Simulation summary

Task: estimate the LDA result for IrPtRh2Ni2Al6 (space group I4mm) (remark: doubtful: it includes the strain energy of another functional's geometry).
Answer: energy of mixing from IrRhNiAl3 and PtRhNiAl3 in the P4mm structure 4.098 meV/atom